Computed values

compound	symmetry	case	theory	remark	result
MnPt₉Sn₂	P4/mmm, No. 123	-	PBEsol+DMFT	-	max. long-lived d moment (PM state) 4.084 μ_B; maximum equal-time d-shell moment 4.166 μ_B
ScHf₅N₆	C2/m, No. 12	carbon-for-nitrogen substitution (C_N) (site 1 of 2), 1 out of 18	PBEsol	-	density of states within about 0.4 eV of the Fermi energy 0.276 states/eV per atom
Ba₂Ir₃RhGa₁₀	Cm, No. 8	-	MACE-MPA-0 (machine-learned potential)	doubtful: the cell and its end members may not have kept one structure	ΔE_mix vs. Immm BaIr₂Ga₅ and Immm BaRh₂Ga₅ 1.654 meV atom⁻¹
TaWS₄	Pmmn, No. 59	2D slab, 1-layer slab	r2SCAN+D3(BJ)	-	density of states within about 0.2 eV of the Fermi energy 0.357 states/eV per atom
Cd6S4SeTe	P1	Al substituting for Cd (next to 2 S, 1 Se and 1 Te), 1 in 12	HSE06	-	energy of substitution 0.5 eV
Ti₃TaRu₂	P4/mmm, No. 123	-	HSE06	-	calculated band gap Eg 0.0 eV
Sr₄MoVO₈	Cmmm, No. 65	neutral strontium self-interstitial (Srᵢ), calculated in a cell of 28 atoms	HSE06	-	density of states within about 0.4 eV of the Fermi energy 0.005 states/eV per atom; M_tot per cell 8 μ_B; largest local spin magnetic moment μ_spin 1.571 μ_B
CaPd₂GeSi	P4/nmm, No. 129	neutral germanium on the palladium site (Ge_Pd) (4-fold site), 40-atom supercell, referenced to the pure elements	SG4	doubtful: it includes the strain energy of another functional's geometry	formation energy E_f 0.8 eV